First-principles data

At the r²SCAN level, Li2ZnSeS (space group P3m1) shows an electronic dielectric constant of 5.13, a lowest Γ-point optical vibrational wavenumber of 101 cm-1, a highest phonon frequency at Γ with the non-analytical term correction of 444 cm-1 and a mean polar phonon frequency of 171 cm-1.
According to HSE06, on the structure from r²SCAN+U, orthorhombic perovskite CaVO3 has an electronic dielectric constant of 5.79.
According to HSE06, on the structure from r²SCAN+U, MnVO3 (space group Cc) has an electronic dielectric constant of 6.52.
According to HSE06, AgCuTh2N2S2 (space group P-4m2) has an electronic dielectric constant of 7.58, a lowest Γ-point optical vibrational wavenumber of -43 cm-1 and a highest phonon frequency at Γ with the non-analytical term correction of 651 cm-1.
At the HSE06, on the structure from r²SCAN+U level, NaFePO4 (space group P2_1/c) shows an electronic dielectric constant of 2.42.
According to r²SCAN, ordered Ba0.5Ca0.5O2 (space group P-1) has an electronic dielectric constant of 3.33, a lowest Γ-point optical vibrational wavenumber of 97 cm-1 and a highest phonon frequency at Γ with the non-analytical term correction of 930 cm-1.
According to r²SCANh, Lu2WO6 (space group P2/c) has an electronic dielectric constant of 4.41, a lowest Γ-point optical vibrational wavenumber of 68 cm-1 and a highest phonon frequency at Γ with the non-analytical term correction of 881 cm-1.
According to r²SCAN, Al2CTe (space group Pna2_1) has an electronic dielectric constant of 8.39, a lowest Γ-point optical vibrational wavenumber of 91 cm-1, a highest phonon frequency at Γ with the non-analytical term correction of 777 cm-1 and a mean polar phonon frequency of 283 cm-1.
At the r²SCAN level, Ac2BeO4 (space group P2_1/c) shows an electronic dielectric constant of 4.30, a lowest Γ-point optical vibrational wavenumber of 52 cm-1, a highest phonon frequency at Γ with the non-analytical term correction of 845 cm-1 and a mean polar phonon frequency of 91 cm-1.
At the r²SCANh level, ZnTiMoO6 (space group P-421m) shows an electronic dielectric constant of 5.83, a lowest Γ-point optical vibrational wavenumber of -96 cm-1 and a highest phonon frequency at Γ with the non-analytical term correction of 908 cm-1.
At the HSEsol level, MgAl4Te7 (space group P1) shows an electronic dielectric constant of 6.70, a lowest Γ-point optical vibrational wavenumber of 46 cm-1 and a highest phonon frequency at Γ with the non-analytical term correction of 363 cm-1.
According to HSEsol, CdSiP2 (space group Pna2_1) has an electronic dielectric constant of 9.05, a lowest Γ-point optical vibrational wavenumber of 61 cm-1 and a highest phonon frequency at Γ with the non-analytical term correction of 535 cm-1.
According to r²SCAN, Sc2Si4O11 (space group C2221) has an electronic dielectric constant of 3.09, a lowest Γ-point optical vibrational wavenumber of 57 cm-1 and a highest phonon frequency at Γ with the non-analytical term correction of 1200 cm-1.
At the r²SCAN0 level, SrMg2O3 (space group Immm) shows an electronic dielectric constant of 3.04, a lowest Γ-point optical vibrational wavenumber of 119 cm-1 and a highest phonon frequency at Γ with the non-analytical term correction of 704 cm-1.
According to r²SCAN, Bi3S4Br (space group C2/m) has an electronic dielectric constant of 6.82, a lowest Γ-point optical vibrational wavenumber of 6 cm-1, a highest phonon frequency at Γ with the non-analytical term correction of 295 cm-1 and a mean polar phonon frequency of 9 cm-1.
At the r²SCAN level, ZnSi2O5 (space group Cccm) shows an electronic dielectric constant of 2.37, a lowest Γ-point optical vibrational wavenumber of 19 cm-1 and a highest phonon frequency at Γ with the non-analytical term correction of 1280 cm-1.